## NbSn2 in Fddd, (010) surface
r2SCAN results
specific surface energy: 1.18 J m-2

## SrMg6Ga2 in C2/m
r2SCAN results
rigidity modulus: 19 GPa
Young's modulus: 50 GPa

## InGaTe in P3m1
HSE06 results
formation energy: -0.18 eV per atom

## Y6Bi17PtO36 in P1
HSE06 results
theoretical band gap: 1.73 eV

## CrGe2 in P6222
r2SCAN results
net magnetic moment μ: 0.00 μB per atom

## CdBe4Te5 in I-4m2, Cu on the Cd site (Cu_Cd)
the study of a defect (r2SCAN+rVV10, against HSE06's band edges, with one trapped carrier's self-interaction removed) results
energy of formation of the defect with the Fermi energy at the gap centre, in the growth limit that favours it: -0.60 eV

## NdCu4Ag in F-43m, neutral Cu vacancy defect (Vac_Cu)
r2SCAN+rVV10 results
remark: 4f moments left out
vacancy-induced change in total magnetic moment: 0.00 μ_B

## (0 1 0) Ti3CN2 surface in Immm
r2SCAN results
r2SCAN-calculated adsorption energy E_ads for CO: -0.68 eV